Sc10CuAu [I4/mmm] / DFT (r2SCAN) (remark: without LO-TO splitting) / top zone-centre optical mode: 226 cm⁻¹
TiV4W [F-43m], +2% biaxial strain in the (001) plane / SevenNet-l3i5 (machine-learned potential) (remark: without LO-TO splitting) / top zone-centre optical mode: 267 cm⁻¹
Sc2B2O4SeS [Cm] / SevenNet-0 (machine-learned potential) (remark: without LO-TO splitting) / top zone-centre optical mode: 1459 cm⁻¹
M'-type lutetium orthotantalate, +2.4% (100) biaxial strain, out-of-plane dimension fixed / DFT (r2SCAN) (remark: without LO-TO splitting) / top zone-centre optical mode: 808 cm⁻¹
wolfram [P6/mmm] / DFT (PBEsol) (remark: without LO-TO splitting) / top zone-centre optical mode: 172 cm⁻¹
Zr2S [P63/mmc] / DFT (r2SCAN) (remark: without LO-TO splitting) / top zone-centre optical mode: 318 cm⁻¹
La4In4SeS [C2/m] / DFT (r2SCAN) (remark: without LO-TO splitting) / top zone-centre optical mode: 192 cm⁻¹
K3AlP2 [Ibam] / DFT (r2SCAN) (remark: without LO-TO splitting) / top zone-centre optical mode: 371 cm⁻¹
MgCdZn2S4 [I-42m], +0.75% [110] uniaxial strain / DFT (r2SCAN) (remark: without LO-TO splitting) / top zone-centre optical mode: 370 cm⁻¹
ullmannite-type IrBiTe / DFT (PBEsol) (remark: without LO-TO splitting) / top zone-centre optical mode: 188 cm⁻¹
Nb4N5 [I4/m], biaxially strained by -1.6% in the (001) plane / DFT (PBEsol) (remark: without LO-TO splitting) / top zone-centre optical mode: 707 cm⁻¹
platinum(IV) selenide [Fd-3m] / PET-OMAD-S (machine-learned potential) (remark: without LO-TO splitting) / top zone-centre optical mode: 228 cm⁻¹